crystal; system; theory; remark; phonon frequency at 50% thermal conductivity accumulation [THz]; phonon mean free path Λ corresponding to a normalized cumulative thermal conductivity of 50% [nm]
4H-silicon carbide; Be_{Si}, 4H polytype, Si(h) site, q = -2, no phonon-carrier scattering, defect concentration 1×10²⁰ cm⁻³, T = 300 K, RTA; r2SCAN + T-matrix and Boltzmann transport; "this method missed its lab check on dopants that give free carriers; the defect's scattering is probably a little low; the change in the bonds probably reaches beyond the atoms calculated"; 4.3; 950